First-principles data

- HfO$_{4}$Sn (space group Pmn2$_{1}$), pressure: 20 GPa: HSEsol theoretical band gap 5.11 eV
- Hf$_{3}$Nb$_{2}$O$_{10}$ (space group I4/mmm), (001) plane strained biaxially by +1.2%: DFT-r2SCAN lattice constant a 3.595 Å, lattice constant c 24.79 Å, density 9.136 g/cm³, mean distance to the nearest neighbour 2.179 Å, shortest distance from O to its first shell of neighbours 2.172 Å, longest distance from O to its first shell of neighbours 2.542 Å